Simulation summary

Compound	Symmetry	System	Theory	Remark	Total magnetic moment per atom [Bohr magnetons per atom]
FeCo8	I4/mmm	(100) surface, 14.8 Å film	HSE06	doubtful: the run may have ended in a false, metastable or unconverged electronic or spin state	2.04
PuSe	Fm-3m	-	PBEsol	-	2.86
Cr3C2	R-3c	(0001) surface, 4.5 Å film	PBEsol	-	0.37
SnRh2Fe	#139	(100)-oriented surface, t_film = 8.2 Å	PBEsol	-	0.94
Cu8Co	#139	(001)-oriented surface, t_film = 7.1 Å	r²SCAN	-	0.21
Ru2CoCu	P-6m2	(11-20) surface, 6.5 Å film	r²SCAN	-	0.82
Fe4YAs2	#136	-	MS-PBEl	-	1.09
PtFe2Ta	#119	(100)-oriented surface, t_film = 3.7 Å	TASK	-	1.20